{"compound": "Sr2Cd2SiGe", "space_group": "No. 99", "method": "PET-MAD-S 1.6 (machine-learned potential)", "elastic constant C44 [GPa]": 35.25, "Poisson's ratio (Hill average)": 0.226, "longitudinal speed of sound in a polycrystal [km/s]": 4.098, "transverse speed of sound in a polycrystal [km/s]": 2.439, "elastic Debye temperature [K]": 271.9}
{"compound": "Be4ZnSe5", "space_group": "No. 119", "method": "SevenNet-l3i5 (machine-learned potential)", "elastic constant C44 [GPa]": 50.26, "Poisson's ratio (Hill average)": 0.274, "longitudinal speed of sound in a polycrystal [km/s]": 5.320, "transverse speed of sound in a polycrystal [km/s]": 2.966, "elastic Debye temperature [K]": 370.9}
{"compound": "SnSi13", "space_group": "R3m", "method": "PBEsol", "elastic constant C44 [GPa]": 47.35, "Poisson's ratio (Hill average)": 0.257, "Vickers hardness (empirical estimate) [GPa]": 7.594, "longitudinal speed of sound in a polycrystal [km/s]": 7.489, "transverse speed of sound in a polycrystal [km/s]": 4.281, "elastic Debye temperature [K]": 514.0}
{"compound": "CaMg2P2O8", "space_group": "P-3", "method": "MACE-MPA-0 (machine-learned potential)", "elastic constant C44 [GPa]": 26.48, "Poisson's ratio (Hill average)": 0.326, "longitudinal speed of sound in a polycrystal [km/s]": 6.836, "transverse speed of sound in a polycrystal [km/s]": 3.475, "elastic Debye temperature [K]": 483.0}
{"compound": "CaRu2O6", "space_group": "No. 162", "method": "r²SCAN", "elastic constant C44 [GPa]": 43.76, "Poisson's ratio (Hill average)": 0.317, "longitudinal speed of sound in a polycrystal [km/s]": 5.827, "transverse speed of sound in a polycrystal [km/s]": 3.019, "elastic Debye temperature [K]": 433.5}
{"compound": "Cd2GaBiO6", "space_group": "No. 146", "method": "MACE-MPA-0 (machine-learned potential)", "elastic constant C44 [GPa]": 46.25, "Poisson's ratio (Hill average)": 0.337, "longitudinal speed of sound in a polycrystal [km/s]": 5.115, "transverse speed of sound in a polycrystal [km/s]": 2.536, "elastic Debye temperature [K]": 362.2}
{"compound": "ScIn5N6", "space_group": "No. 115", "method": "PET-OMat-S (machine-learned potential)", "elastic constant C44 [GPa]": 71.98, "Poisson's ratio (Hill average)": 0.313, "longitudinal speed of sound in a polycrystal [km/s]": 5.593, "transverse speed of sound in a polycrystal [km/s]": 2.917, "elastic Debye temperature [K]": 386.8}
{"compound": "MnAu5", "space_group": "No. 189", "method": "PET-OMat-S (machine-learned potential)", "elastic constant C44 [GPa]": 22.83, "Poisson's ratio (Hill average)": 0.410, "longitudinal speed of sound in a polycrystal [km/s]": 3.104, "transverse speed of sound in a polycrystal [km/s]": 1.210, "elastic Debye temperature [K]": 157.3}
{"compound": "Sc2PdAu", "space_group": "P4/mmm", "method": "PET-OMAD-S (machine-learned potential)", "elastic constant C44 [GPa]": 50.01, "Poisson's ratio (Hill average)": 0.348, "longitudinal speed of sound in a polycrystal [km/s]": 4.227, "transverse speed of sound in a polycrystal [km/s]": 2.041, "elastic Debye temperature [K]": 260.0}
{"compound": "AuAg2Zn", "space_group": "I4/mmm", "method": "PET-OMAD-S (machine-learned potential)", "elastic constant C44 [GPa]": 36.93, "Poisson's ratio (Hill average)": 0.412}
{"compound": "RbRhSe2", "space_group": "R-3m", "method": "MACE-MPA-0 (machine-learned potential)", "elastic constant C44 [GPa]": 23.44, "Poisson's ratio (Hill average)": 0.283, "longitudinal speed of sound in a polycrystal [km/s]": 3.749, "transverse speed of sound in a polycrystal [km/s]": 2.063, "elastic Debye temperature [K]": 234.4}
{"compound": "Ti3Co2Cu", "space_group": "P-3m1", "method": "EAM (force field)", "elastic constant C44 [GPa]": 31.57, "Poisson's ratio (Hill average)": 0.384, "longitudinal speed of sound in a polycrystal [km/s]": 5.143, "transverse speed of sound in a polycrystal [km/s]": 2.229, "elastic Debye temperature [K]": 308.5}